Calculated properties

## tetragonal ScZr₂InB (P4/mmm)
r2SCAN meta-GGA results
electrons per atom (filled shells, Sc 3d): 1.7
band centre from the Fermi level (filled shells, Sc 3d): -1.65 eV
electrons per atom (filled shells, Zr 4d): 2.9
band centre from the Fermi level (filled shells, Zr 4d): -1.92 eV
electrons per atom (filled shells, In 5s): 1.2
band centre from the Fermi level (filled shells, In 5s): -5.76 eV

## cubic CuMn₄InSe₈ (F4̄3m)
r2SCAN meta-GGA results
electrons per atom (filled shells, Cu 3d): 9.7
band centre from the Fermi level (filled shells, Cu 3d): -2.36 eV
electrons per atom (filled shells, In 5s): 1.0
band centre from the Fermi level (filled shells, In 5s): -7.01 eV
electrons per atom (filled shells, In 5p): 1.6
electrons per atom (filled shells, Mn 3d): 5.3

## tetragonal Am₂Bi (I4/mmm)
r2SCAN+rVV10 results
electrons per atom (filled shells, Am 6d): 1.8
electrons per atom (filled shells, Am 5f): 6.7
band centre from the Fermi level (filled shells, Am 5f): -0.79 eV
electrons per atom (filled shells, Bi 6s): 1.4
band centre from the Fermi level (filled shells, Bi 6s): -10.83 eV
electrons per atom (filled shells, Bi 6p): 3.4

## tetragonal BaTiNiP₂ (I4̄m2)
r2SCAN meta-GGA results
electrons per atom (filled shells, Ba 5p): 6.0
band centre from the valence band top (filled shells, Ba 5p): -14.08 eV
electrons per atom (filled shells, Ti 3d): 3.0
band centre from the valence band top (filled shells, Ti 3d): -2.52 eV
electrons per atom (filled shells, Ni 3d): 8.9
band centre from the valence band top (filled shells, Ni 3d): -1.82 eV

## cubic ScMgNiPt (F4̄3m)
r2SCAN meta-GGA results
electrons per atom (filled shells, Sc 3d): 2.0
band centre from the Fermi level (filled shells, Sc 3d): -2.67 eV
electrons per atom (filled shells, Ni 3d): 9.0
band centre from the Fermi level (filled shells, Ni 3d): -1.65 eV
electrons per atom (filled shells, Pt 5d): 9.1
band centre from the Fermi level (filled shells, Pt 5d): -3.87 eV

## trigonal Ag₂InGaO₄ (P3̄m1)
r2SCAN meta-GGA results
electrons per atom (filled shells, Ag 4d): 9.7
band centre from the valence band top (filled shells, Ag 4d): -2.96 eV
electrons per atom (filled shells, In 5s): 0.5
band centre from the valence band top (filled shells, In 5s): -5.66 eV
electrons per atom (filled shells, In 5p): 0.7
band centre from the valence band top (filled shells, In 5p): -4.04 eV

## tetragonal YV₂Ge₂ (I4/mmm)
r2SCAN meta-GGA results
electrons per atom (filled shells, Ge 4p): 3.1
band centre from the Fermi level (filled shells, Ge 4p): -3.16 eV

## tetragonal Mg₂PdAg (P4/mmm)
r2SCAN meta-GGA results
electrons per atom (filled shells, Pd 4d): 9.7
band centre from the Fermi level (filled shells, Pd 4d): -3.16 eV
electrons per atom (filled shells, Ag 4d): 9.9
band centre from the Fermi level (filled shells, Ag 4d): -5.38 eV